Calculated properties

With MACE-MPA-0 (machine-learned potential), we obtain for W2Re2S3Te5 [Pm, no. 6] (remark: doubtful: it includes the strain energy of another functional's geometry) a formation enthalpy of -0.19 eV per atom.
With GGA-PBE, we obtain for Ba3Fe2O5Se [P4/mmm, no. 123] (remark: doubtful: it includes the strain energy of another functional's geometry) a formation enthalpy of -1.94 eV per atom.
With GGA-PBEsol, we obtain for TaNb2CP2 [Cm, no. 8] (remark: doubtful: it includes the strain energy of another functional's geometry) a formation enthalpy of -0.65 eV per atom.
Calculations on Cr3NiSb4 [P-3m1, no. 164] with DFT-LDA (remark: doubtful: it includes the strain energy of another functional's geometry) yield a formation enthalpy of 0.19 eV per atom.
With GGA-PBEsol, we obtain for SnGeSi4 [C2221, no. 20] a formation enthalpy of 0.08 eV per atom.
Calculations on CuGe3SSe3 [R3m, no. 160] with r²SCAN (remark: doubtful: it includes the strain energy of another functional's geometry) yield a formation enthalpy of -0.13 eV per atom.
Calculations on TbNiB4 [I4/mmm, no. 139] with GGA-PBE yield a formation enthalpy of -0.58 eV per atom.
Calculations on Ba4Cr6WO16 [Fmm2, no. 42] with PBE+U yield a formation enthalpy of -2.38 eV per atom.
With MS2, we obtain for Ge7Sn5 [R3] (remark: doubtful: it includes the strain energy of another functional's geometry) a formation enthalpy of 0.05 eV per atom.
With GGA-PBEsol, we obtain for CdAl [Pm-3m, no. 221] a formation enthalpy of 0.23 eV per atom.
Calculations on CdHfMoO6 [P312, no. 149] with vdW-DF-C09 yield a formation enthalpy of -2.55 eV per atom.
With GGA-PBE, we obtain for RuCo3Si8 [Cmmm, no. 65] a formation enthalpy of -0.40 eV per atom.
With GGA-PBEsol, we obtain for cubic Ba2BiTaO6 [Fm-3m, no. 225] a formation enthalpy of -2.61 eV per atom.
With GGA-PBE, we obtain for Pb3S2Te [P-3m1, no. 164] a formation enthalpy of -0.49 eV per atom.
Calculations on BAlAsSb [R3m, no. 160] with PET-OMAD-S (machine-learned potential) yield a formation enthalpy of 0.33 eV per atom.
Calculations on Ca2TiMoO6 [Fm-3m, no. 225] with DFT-LDA (remark: doubtful: it includes the strain energy of another functional's geometry) yield a formation enthalpy of -3.12 eV per atom.
Calculations on KSnAsCl2 [P-6m2, no. 187] with PET-OMat-S (machine-learned potential) yield a formation enthalpy of -0.95 eV per atom.
Calculations on ZrTi2Nb2N5 [R3m, no. 160] with PET-OMAD-S (machine-learned potential) yield a formation enthalpy of -1.63 eV per atom.
Calculations on rhombohedral alite (Ca3SiO5) with GGA-PBE yield a formation enthalpy of -3.00 eV per atom. When it is measured, the formation enthalpy is -3.3732 eV/atom (hatrurite, 298 K).
Calculations on TiTaCN [P4/mmm] with LAK yield a formation enthalpy of -1.12 eV per atom.
With DFT-LDA, we obtain for MnFe2CoNi8 [Pmmm, no. 47] a formation enthalpy of -0.04 eV per atom.
With GGA-PBE, we obtain for TaTi3Si8 [Pmm2, no. 25] (remark: doubtful: it includes the strain energy of another functional's geometry) a formation enthalpy of -0.48 eV per atom.
With SevenNet-l3i5+D3(BJ) (machine-learned potential), we obtain for PbHg5S6 [Pm, no. 6] a formation enthalpy of -0.24 eV per atom.
Calculations on Ca2SrSnF8 [P4mm, no. 99] with PBE+D3(BJ) yield a formation enthalpy of -3.34 eV per atom.